compound  space group  system  method  remark  result
rhombohedral La$_2$Ge$_2$S  R-3m  -  GGA-PBEsol  -  D(E) averaged from about 0.2 eV below to about 0.2 eV above E$_F$ 0.360 states/eV per atom
Zr3TiPb2O4  Amm2  -  HSE  -  volume per atom 16 Å3/atom
CaPdAg4  F-43m  -0.5% biaxial strain in the (111) plane  GGA-PBEsol  -  lowest optical phonon frequency at Γ (imaginary shown as negative) 33.85 cm⁻¹
tetragonal Cs$_2$RuClBr$_5$  I4mm  -  r²SCAN  -  lowest optical phonon frequency at Γ (imaginary shown as negative) -35.96 cm⁻¹
trigonal Ti$_2$WC$_2$Si  P3m1  -  r2SCAN+SOC  -  volume per atom 12 Å3/atom
CdWS4  I41/a  -  HSE  -  formation energy per atom -0.4 eV atom⁻¹
tetragonal SnGe$_2$SiSe$_8$  P-4  -  GGA-PBEsol  -  B$_0$ 18 GPa
BeZnGe2N4  I-4  -  HSE  -  average electron effective mass 0.27 m_e
tetragonal Sn$_2$CSi$_5$  P-42m  -  r²SCAN  -  lowest optical phonon frequency at Γ (imaginary shown as negative) 82.99 cm⁻¹
rhombohedral Sr$_3$VAsO$_8$  R3m  -  PBEsol+U  -  average high-frequency dielectric constant 3.617; orientationally averaged refractive index in the long-wavelength limit 1.902; linear birefringence (e-ray index minus o-ray index) 0.016
hexagonal Y$_3$CuIn$_2$Al$_3$  P-62m  -  GGA-PBEsol  -  volume per atom 21 Å3/atom
rhombohedral CdSnBr$_6$  R-3  -  HSE  -  formation energy per atom -0.8 eV atom⁻¹
HfWSe2Te2  P3m1  -  r2SCAN+rVV10  -  theoretical density 8.484 g cm⁻³; average nearest-neighbor distance 2.674 Å; unit-cell parameter a 3.587 Å; c-axis length 13.62 Å; average distance from the Hf site to its 6 nearest neighbors 2.748 Å
tetragonal CuAuCdSnTe$_4$  I-4  -  optB88-vdW  -  formation energy per atom -0.1 eV atom⁻¹
YSc2InN  P4/mmm  -  HSE  -  computed VBM–CBM gap 0.0 eV
monoclinic CsNa$_2$Sc$_3$Se$_6$  Cm  -  TASK  doubtful  hole effective mass m$_h$* harmonically averaged over directions 0.557 m_e